DFT results

r2SCAN on HSE06 geometries run on bixbyite In2O3 (space group Ia-3), N on O's site next to N on O's site, charge +3, spin 1/2, about C1 symmetry, nucleus: N with 1 N at 1.18 Å and 2 In at 2.34 to 2.45 Å, part of the defect, 1.18 Å from the atom with the most spin (remark: in a test radical the isotropic part was over 25% off the all-electron value) finished: isotropic hyperfine parameter A_iso of ¹⁴N = 15.9 MHz, nitrogen-14 anisotropic hyperfine parameter (A∥ − a)/2 = 22.8 MHz
HSE06 hybrid DFT run on diamond cubic Si (space group Fd-3m), Sb on Si's site next to interstitial H, in its lowest form at each charge (remark: the pair may not be bound) finished: lowest eigenvalue of the elastic dipole tensor in charge state +2, with the Fermi level at the VBM (positive for lattice expansion) = 11.3 eV, median eigenvalue of Pij for q = +2 and EF = Ev (positive = lattice expansion) = 11.5 eV, largest principal value of the elastic dipole tensor in charge state +2 with the Fermi level at the VBM (positive for lattice expansion) = 15.6 eV
transition-state theory on optB88-vdW//r2SCAN+rVV10 run on methylated amorphous SiO2 (a model of SiOCH), with 2.8 Si-CH3 and 1.4 OH per nm², reaction SiMe3(NHSiMe3) → hmds* + H* (by N-H scission, opening one of the surface's Si-O bonds; SiMe3(NHSiMe3) = hexamethyldisilazane), 1.45 nm² cell, gas at 10 Pa (remark: r2SCAN+rVV10 missed its lab check on sticking probabilities; a higher saddle may lie on the way; one patch of a glass that a learned potential made; the saddle may be that of another motion; the slab may have a lower form; with estimated vibrations) finished: log k (base 10, k in s⁻¹) for the surface reaction from the adsorbed state at 250 °C = -8.6
r2SCAN + defect scattering theory run on ditantalum silicide (Ta₂Si) (space group I4/mcm, no. 140), C atom occupying a Si lattice site (remark: not checked against measurements; spin-orbit coupling would change it) finished: orientationally averaged specific residual resistivity (dilute limit) = 15.0 μΩ cm per at.%, Δρ0,a/c in the dilute limit = 18.1 μΩ cm per at.%, dilute-limit defect resistivity per at.% for current along c = 8.60 μΩ cm per at.%
LAK on r2SCAN geometries run on InGaZnO₄ in a low-density amorphous state at 5.24 g/cm³, Ga atom (bonded to 4 O; 3.98 Å from the defect) at interstitial H (charge +1; as a hydroxyl; nearest metals Ga at 2.4 Å, Ga at 2.5 Å, Zn at 2.9 Å, Zn at 3.1 Å and Ga at 3.2 Å) (remark: such values missed their lab check; a learned potential made the glass) finished: ⁷¹Ga quadrupolar coupling constant C_Q = -34.0 MHz
detailed balance with unit sticking on RPBE//rev-vdW-DF2 run on BH2Cl adsorbed on Mo(110) (remark: the same calculation in rev-vdW-DF2 missed its lab check on binding energies) finished: log₁₀ of the desorption rate coefficient in s⁻¹ at 200 °C = -3.4, log₁₀ of the desorption rate coefficient in s⁻¹ at 300 °C = 0.2, log₁₀ of the desorption rate coefficient in s⁻¹ at 400 °C = 2.7
one-shot HSE06 on r2SCAN+rVV10 orbitals and geometries run on freestanding ZrO₂ membrane with (100) faces and 8 cation layers, derived from the antipolar orthorhombic Pbca polymorph, pristine surface, indexed using lattice parameters 10.1, 5.3 and 5.1 Å (remark: not checked against measurements; the k-mesh can miss a band edge) finished: energy from the valence band maximum to the vacuum level (average of both surfaces) = 8.13 eV, electron affinity E_vac − EC (avg. of both sides) = 2.87 eV, computed bandgap energy (counting any surface states) = 5.3 eV
binary-encounter-Bethe (BEB) theory on Hartree-Fock orbitals with an ωB97M-V threshold run on gaseous Re(OH)2, name: dihydroxorhenium (remark: not checked against measurements; its ionization threshold is unsure; Hartree-Fock's electronic state may differ from DFT's; a ground state's spin is unsure) finished: total electron-impact ionization cross section at 70 eV = 8.51 Å², total electron-impact ionization cross section at 100 eV = 8.49 Å², total electron-impact ionization cross section at 200 eV = 7.07 Å², total electron-impact ionization cross section at 500 eV = 4.33 Å², total electron-impact ionization cross section at 1000 eV = 2.68 Å²
RPBE on r2SCAN+rVV10 geometries run on one Bi atom on free-standing monolayer 1H-MoS2 with O in place of both S atoms of one column (remark: the same calculation in r2SCAN+rVV10 missed its lab check) finished: maximum binding energy over all sites, relative to the free atom (positive = bound) = -0.08 eV, energy at the penetration transition state, referenced to the free atom = 7.72 eV, energy of the most strongly bound site measured from the adatom state on the pristine sheet = 0.03 eV, energy relative to an adatom on the pristine sheet at the transition state for passing through = 7.66 eV
r2SCAN+rVV10 run on bare NiAl(110) surface, Cl atom (bonded to Al and 2 Ni of the surface) of reacted SiCl4 (split into Cl3Si (on Al and Ni) and Cl (on Al and Ni)), surface coverage 1.08 nm⁻² (remark: other products may be lower) finished: Cl–Al bond length to the surface = 2.30 Å, minimum Cl–Ni bond distance to the substrate = 2.42 Å, maximum bond length r_max(Cl–Ni_surf) = 2.51 Å, height relative to the topmost heavy atom of the surface before adsorption = 1.7 Å
scalar-relativistic LDA run on isolated Tc⁰–Sn⁰ atom pair, collision: head-on, energy: CM frame, electronic state: lowest found (remark: not checked against measurements) finished: minimum approach distance at an energy of 1000 eV = 0.702 Å, minimum approach distance at an energy of 3000 eV = 0.504 Å
r2SCAN on r2SCAN+rVV10 geometries run on N impurity replacing O at the 180° DW on (010) in the polar o-phase (Pca2_1) of Hf₀.₅Zr₀.₅O₂, no sign change of the tetragonal order parameter at the wall, polar sheets in register, layer-by-layer cation order along c, charge -1 defect at (x, y, z) = (0.25, 0.75, 0.25) of the nonpolar parent cell, 3-fold O site, one every 53 Å² of wall, O remains in its metal tetrahedron during wall migration (remark: not checked against measurements; the wall slides freely from some places; uncorrected for its images' field, which can attract the wall) finished: overall migration barrier of the domain wall past the defect in the easier direction = 0.357 eV, maximum cumulative energy rise as the domain wall passes the defect, harder direction = 0.384 eV
HSE06 ΔSCF on r2SCAN geometries run on zinc monoxide (ZnO), N atom occupying an O lattice site complexed with the O vacancy, charge -1, atom: N with 4 Zn at 1.91 to 1.93 Å, part of the defect (remark: such values missed their lab check) finished: N 1s core-level binding energy shift relative to substitutional N on the O site in charge state -1 = 0.07 eV
CCSD(T)//ωB97X-D3(BJ) run on gas-phase dissociation GaH2(NEtMe) → GaH(NEtMe) + H (remark: not checked against measurements) finished: bond dissociation energy D_0 = 3.51 eV
transition-state theory on PBE0-D3(BJ) run on gas-phase reaction TaCl5 + HF → TaFCl4 + HCl (remark: not checked against measurements; the reactants first form a complex; the barrier from the reactants' complex may be much higher) finished: log10(k_obs/s⁻¹) under pseudo-first-order conditions, 100 Pa co-reactant, 200 °C = 3.2, log10(k_obs/s⁻¹) under pseudo-first-order conditions, 100 Pa co-reactant, 300 °C = 3.2, log10(k_obs/s⁻¹) under pseudo-first-order conditions, 100 Pa co-reactant, 400 °C = 3.2
RPBE run on diplatinum silicide (Pt₂Si) (space group I4/mmm, no. 139), interstitial Cl (remark: not checked against measurements; a host atom left its site as it relaxed; may depend on the cell's size) finished: relative formation energy of Cl (most stable site = 0) under extreme Pt-rich conditions, at which a native defect forms at no energy cost = 1.81 eV, relative formation energy of Cl (most stable site = 0) under extreme Si-rich conditions, at which a native defect forms at no energy cost = 2.37 eV, E_f − E_f,min for Cl sites at mid-range chemical potentials = 1.67 eV